DFT results

Task: estimate the r2SCAN meta-GGA result for an In atom (bonded to 5 O at 2.06 to 2.41 Å) in reduced-density amorphous InGaZnO4 (ρ = 5.53 g cm⁻³) (defect-free, melt-quenched sample 7) (remark: such values missed their lab check, which had only other elements; a learned potential made the glass).
Answer: quadrupole coupling C_Q of ¹¹⁵In 132 MHz and field-gradient asymmetry η 0.86

Task: estimate the ωB97M-V//r²SCAN+rVV10 with a CCSD(T) cluster correction result for the etch step (*O)3Si(CH3) + HF(g) → (*O)3SiF + CH4(g) (HF replacing CH3) on amorphous SiO2 with 4.1 Si-CH3 per nm² (initial Si site coordination: 3 O at 1.62/1.64/1.67 Å + 1 C at 1.85 Å, A_cell = 1.45 nm²) (remark: not checked against measurements; one patch of a glass that a learned potential made; one site of one small amorphous model).
Answer: adsorption energy before reaction (negative if bound) -0.39 eV